Formula, Theory, Adatom–Au bond length (shortest) at the lowest-barrier diffusion transition state [Å], "Transition-state height above the clean surface's topmost atom, for the lowest-barrier hop [Å]", net atomic charge from Bader analysis at the saddle of the easiest hop [e], Adatom spin moment magnitude (Hirshfeld) at the lowest-barrier hopping saddle point [Bohr magnetons]
vanadium adatom on gold (111), r²SCAN+rVV10, 2.55, 1.87, 1.01, 3.13